Simulation summary

When MgO (Fm-3m) at ambient pressure is measured, the band gap is 7.8 eV (direct).
Q: What does PBEsol give for B1 magnesia (external pressure of 3 GPa)?
A: The computed smallest direct gap is 4.860 eV.

Task: estimate the GW (G₀W₀@PBE) result for cubic lithium sulphide.
Answer: computed smallest direct gap 6.072 eV

Q: What does r²SCAN0 give for C54 Al$_2$Ru (+2% [100] uniaxial strain, lateral dimensions fixed)?
A: The computed smallest direct gap is 2.492 eV.

Task: estimate the r2SCAN result for In6Al2P7As (P3m1).
Answer: computed smallest direct gap 1.449 eV